{"formula": "the reaction HCOOH* → HCO* + OH* on Ru(10-15) precovered with 0.6 cymene per nm²", "case": "1.69 nm² cell, cymene: p-cymene", "xc": "harmonic transition-state theory on rev-vdW-DF2", "remark": "this method missed its lab check on clean surfaces' barriers; an adsorbed state may be short-lived; the search may have missed a lower arrangement of the layer", "log10 of the forward rate constant in s⁻¹ (200 °C)": 8.0, "log10 of the forward rate constant in s⁻¹ (300 °C)": 9.0, "log10 of the forward rate constant in s⁻¹ (400 °C)": 9.6}